DFT results

N2 molecule at an interstitial site in amorphous InGaZnO with an In:Ga:Zn ratio of 3:2:1
functional: HSE06 (relaxed in HSE06)
remark: a learned potential made the glass; not checked against measurements; a lower hop is often missed; one hop doesn't show how mobile it is
standard deviation over sites beside voids of the lowest single-hop barrier (charge 0, N2 moves to another place): 0.83 eV